First-principles data

Sr2MgIn3Al4 (P-4m2), Ga substituting for Al (site 1 of 3), 1 in 16; rVV10 (remark: doubtful: it includes the strain energy of another functional's geometry); substitutional energy -0.19 eV
Zn5Mg2O7 (Imm2), Cu_Zn (site 1 of 3), 1 of 10 replaced; WC (remark: doubtful: it includes the strain energy of another functional's geometry); substitutional energy 2.69 eV
KHO (P21/c), Cs_K, 1 of 24 replaced; r2SCAN meta-GGA; substitutional energy 0.37 eV
Al9LaCa2 (R-3m), Sr_La, 1 of 4 replaced; r2SCAN meta-GGA; substitutional energy 0.91 eV
AgScY2 (P4/mmm), Cd_Sc, 1 of 8 replaced; MACE-MPA-0 (machine-learned potential); substitutional energy -0.74 eV
AlNiHf4 (I422), Ge_Al, 1 of 4 replaced; r2SCAN meta-GGA; substitutional energy -1.26 eV
chalcopyrite CuGaS2 (I-42d), Bi substituting for S, 1 in 16; r2SCAN+rVV10 (remark: doubtful: it includes the strain energy of another functional's geometry); substitutional energy 3.10 eV
Al3CuP2Se2 (P-4m2), Sn_P, 1 of 8 replaced; WC (remark: doubtful: it includes the strain energy of another functional's geometry); substitutional energy 2.60 eV
In4NP3 (Amm2), Si substituting for In (next to 4 P), 1 in 16; DFT (PBEsol); substitutional energy -1.01 eV
WMo2Se2Te4 (P3m1), S substituting for Te (site 2 of 4), 1 in 28; HSE06 hybrid DFT (remark: doubtful: it includes the strain energy of another functional's geometry); substitutional energy -0.98 eV
NiSi (Pmmn), Al_Ni, 1 of 16 replaced; rev-vdW-DF2 (remark: doubtful: it includes the strain energy of another functional's geometry); substitutional energy 2.31 eV
CuRb2Cl2Br2 (P21/c), Ga_Cu, 1 of 4 replaced; MACE-MPA-0 (machine-learned potential); substitutional energy -2.10 eV
In2Ca6O (Fm-3m), N_O, 1 of 4 replaced; DFT (PBEsol); substitutional energy 3.15 eV
SnNi5Ge (P4/mmm), As_Ge, 1 of 4 replaced; DFT (PBEsol); substitutional energy -0.25 eV
Bi2BaO6 (P-31m), P_O, 1 of 18 replaced; r2SCAN meta-GGA; substitutional energy 1.99 eV
TiS2 (I41/amd), Sb_Ti, 1 of 8 replaced; LDA+SOC; substitutional energy 3.90 eV
rhombohedral Al4C3, Li_Al (site 2 of 2), 1 of 16 replaced; GAM; substitutional energy 1.00 eV
In3Ga3S2Te4 (Cm), Zn substituting for Ga (site 2 of 3), 1 in 9; DFT-LDA; substitutional energy 0.67 eV
SnPt7 (Fm-3m), Pd_Pt (next to 12 Pt), 1 of 28 replaced; r2SCAN meta-GGA; substitutional energy -0.10 eV
Zr3Pt4 (R-3), Co substituting for Pt (site 1 of 3), 1 in 16; AM05 (remark: doubtful: it includes the strain energy of another functional's geometry); substitutional energy 1.15 eV
InBi3S6 (Cmc21), Se_S (site 1 of 4), 1 of 24 replaced; r2SCAN+D3(BJ) (remark: doubtful: it includes the strain energy of another functional's geometry); substitutional energy 0.29 eV
Al3YC3 (P63/mmc), Pb_Al (3-fold site), 1 of 18 replaced; MS-PBEl (remark: doubtful: it includes the strain energy of another functional's geometry); substitutional energy 4.65 eV
chalcopyrite InCuS2, Se_Cu, 1 of 8 replaced; HSE06 hybrid DFT (remark: doubtful: it includes the strain energy of another functional's geometry); substitutional energy 3.23 eV
Hf4S4Se3Te (P3m1), As_S (site 1 of 4), 1 of 12 replaced; vdW-DF3-opt1 (remark: doubtful: it includes the strain energy of another functional's geometry); substitutional energy 2.43 eV
Tl2TeCl2Br4 (C2/m), In_Tl, 1 of 8 replaced; r2SCAN meta-GGA; substitutional energy 0.56 eV
ordered Mo0.5W0.5O3 (P4mm), vanadium on the W site, 1 of 4 replaced; WC (remark: doubtful: it includes the strain energy of another functional's geometry); substitutional energy 1.94 eV
Ga2Al2As3Sb (P3m1), Be substituting for Al (site 2 of 2), 1 in 8; r2SCAN+rVV10; substitutional energy 0.87 eV
Nb2Ta3TiC3 (P3m1), W_Ta (site 1 of 3), 1 of 12 replaced; PET-OMat-S (machine-learned potential); substitutional energy 0.54 eV
MgCa2O3 (Immm), S_O (site 2 of 2), 1 of 15 replaced; DFT-LDA (remark: doubtful: it includes the strain energy of another functional's geometry); substitutional energy 3.78 eV
Mo8Ta (I4/mmm), W_Mo (next to 6 Mo and 2 Ta), 1 of 24 replaced; r2SCAN+SOC; substitutional energy 0.06 eV
PbCs2Te2 (C2/c), I_Te, 1 of 12 replaced; AM05 (remark: doubtful: it includes the strain energy of another functional's geometry); substitutional energy -0.50 eV
Bi2ZrHf3P2 (P3m1), Ta_Zr, 1 of 4 replaced; DFT (PBEsol); substitutional energy 1.64 eV